Simulation summary

formula, space group, theory, formation energy [eV per atom]
VPbTeO6, P-31c, r²SCAN+U, -1.72
In8Cu7GeS16, I-4, r²SCANh, -0.59
Bi2Tl3Cs, P6/mmm, r²SCAN+rVV10, -0.04
GeSb2O5, Cmc21, hybrid DFT (HSE06), -1.38
D019 AlZr3, -, DFT (r2SCAN), -0.30
ZnCu2SiTe2S2, C2, DFT (r2SCAN), -0.39
Cd15IrO8Te8, P1, DFT (r2SCAN), -0.69
NiGeB2O6, R-3, r²SCAN+U, -2.17
Sn3La2O9, P63/mmc, hybrid DFT (HSE06), -2.19
AlCuNi6, P4/mmm, r²SCAN+rVV10, -0.17
Zr6O, P-31c, DFT (r2SCAN), -0.88
LuLa3Se6, Pnnm, DFT (r2SCAN), -2.30
Ru3Mo, P63/mmc, DFT (r2SCAN), -0.05
Cu7Ag16KP8S32, I-4, r²SCANh, -0.34
Er2BaTe4, Pnma, r²SCAN+rVV10, -1.82
Y2ZnS4, Pnma, DFT (r2SCAN), -1.99